We ran r2SCAN on a learned potential's geometries on an added oxygen atom in amorphous Ni50Ta50 (mean across supercells) (remark: a learned potential made the glass) and found that its mean hop length along the easiest endless path is 1.4 Å.